compound  space group  system  theory  result
Al4 Co5  No. 139  constrained to the Fe4Co5 lattice  GAM  DOS within ~0.2 eV of EF 0.866 states/eV per atom; maximum site-projected spin moment 1.564 μB
Hf4 N4 W1  No. 87  (100)-plane biaxial strain: +3.6%, cell clamped out of plane  OFR2  DOS within ~0.2 eV of EF 0.201 states/eV per atom
Mo1 S1 Sc2  No. 166  -  hybrid DFT (HSE06)  DOS within ~0.2 eV of EF 0.407 states/eV per atom; spin polarization near the Fermi level 10.43 %; maximum site-projected spin moment 0.892 μB
Ti6O  P-31m  -  DFT-LDA  DOS within ~0.2 eV of EF 0.794 states/eV per atom
Nb2 Ru3  No. 139  constrained to the V2Ru3 lattice  DFT-LDA  DOS within ~0.2 eV of EF 0.997 states/eV per atom
Al4 Cu1 Ge2 Sc1  No. 166  -  r2SCAN+SOC  DOS within ~0.2 eV of EF 0.177 states/eV per atom
As1 Ru1 Ti1  No. 189  constrained to the TiFeAs lattice  DFT-LDA  DOS within ~0.2 eV of EF 0.695 states/eV per atom
Co1 Ni2 Ti1  No. 123  biaxially strained by +2% in the (001) plane  DFT-LDA  DOS within ~0.2 eV of EF 1.083 states/eV per atom; mean Fermi speed 1.826 10⁵ m/s; spin polarization near the Fermi level -21.60 %; maximum site-projected spin moment 0.258 μB
TiMnIrPt  Pmmm  on the lattice of TiMnCoPt  DFT (PBEsol)  DOS within ~0.2 eV of EF 0.779 states/eV per atom; mean Fermi speed 4.071 10⁵ m/s; spin polarization near the Fermi level -38.20 %; maximum site-projected spin moment 2.239 μB; μ_orb of the most magnetic element 0.075 μB
Cr1 Rh4  No. 87  biaxially strained by -3% in the (001) plane  PBEsol+SOC  DOS within ~0.2 eV of EF 1.098 states/eV per atom; maximum site-projected spin moment 1.786 μB; largest absolute orbital contribution to an atom's magnetic moment 0.019 μB
B1 Sb1 Se1  No. 166  -  HSEsol  DOS within ~0.2 eV of EF 0.106 states/eV per atom
Mo2 Nb1 S3 Se3  No. 156  -  LDA+SOC  DOS within ~0.2 eV of EF 0.312 states/eV per atom
TiNb3C3  R3m  -  rMS-RPBEl  DOS within ~0.2 eV of EF 0.540 states/eV per atom
Cr2 Os1  No. 227  -  OFR2  DOS within ~0.2 eV of EF 0.756 states/eV per atom
1T-platinum ditelluride  -  biaxially strained by -2% in the (0001) plane  DFT (r2SCAN)  DOS within ~0.2 eV of EF 0.342 states/eV per atom; mean Fermi speed 4.655 10⁵ m/s; E_strain 9.014 meV/atom; mean in-plane stress (negative in compression) -2.672 GPa
Co2 Fe5 Sn1  No. 139  -  hybrid DFT (HSE06)  DOS within ~0.2 eV of EF 0.352 states/eV per atom; spin polarization near the Fermi level -37.65 %; maximum site-projected spin moment 3.282 μB